Calculated properties

| formula | space group | method | remark | enthalpy of mixing ΔH$_{mix}$ from the P4/mmm end members CsPbCl$_2$Br and CsPbI$_2$Br [meV/atom] |
|---|---|---|---|---|
| Pb$_2$Cs$_2$I$_3$ClBr$_2$ | Fmmm, no. 69 | PBE+D3 | doubtful: the cell and its end members may not have kept one structure | 8.376 |